Computed values

| Formula | Case | Method | Remark | Quadrupole coupling C_Q of ¹⁷O [MHz] | Field-gradient asymmetry η |
|---|---|---|---|---|---|
| amorphous oxide with a metal composition of In:Ga:Zn = 3:1:1 | O atom (bonded to 2 In and 1 Zn; 3.01 Å from the defect) at an O vacancy (charge +2; the missing O was bonded to 3 In; nearest metals In at 2.4 Å, In at 2.5 Å, In at 3.0 Å, Zn at 3.1 Å and In at 3.2 Å) | r2SCAN | such values missed their lab check; a learned potential made the glass | 5.91 | 0.09 |
| a-Ga2O3 | O atom (bonded to 2 Ga; 3.00 Å from the defect) at interstitial H (charge +1; as a hydroxyl; nearest metals Ga at 2.4 Å, Ga at 2.5 Å, Ga at 2.7 Å, Ga at 3.0 Å and Ga at 3.5 Å) | r2SCAN | such values missed their lab check; a learned potential made the glass; includes a lasting rearrangement of the glass | -5.87 | 0.31 |